Simulation summary

At the r2SCAN meta-GGA level, Y3GaO6 (#36) (12 GPa) shows an ε(0) of 11.3.